Computed values

MACE-MPA-0 (machine-learned potential) predicts that BaEuTi2O6 (space group P4/mmm) has a second-order elastic constant C44 of 107.8 GPa.
SCAN predicts that a (001)-oriented film of tantalum (Ta) (≈10-Å-thick layer) has an E_vac − EF of 3.80 eV.
DFT-PBE predicts that SnCu2Ag (space group P2_1/m, monoclinic) has a near-Fermi-level density of states (DOS, window half-width ≈ 0.2 eV) of 0.280 states/eV per atom.
DFT-PBEsol gives SrCa3 (space group Pm-3m, cubic) a calculated bandgap of 0.00 eV.